{"formula": "otherwise H-terminated Si(001)-(2×1)", "case": "reaction SiH2CH3* → SiH* + CH4(g) (elimination from an adsorbed fragment; the group's CH3 leaves with one of its own H atoms) at the two atoms of one dimer (Si-SiH2CH3 and Si-H), 2.36 nm² cell", "xc": "RPBE//r²SCAN+rVV10", "remark": "not checked against measurements", "energy of reaction to the separated products [eV]": 1.51, "energy change of reaction up to the adsorbed products [eV]": 1.60, "desorption energy of the volatile product [eV]": -0.09}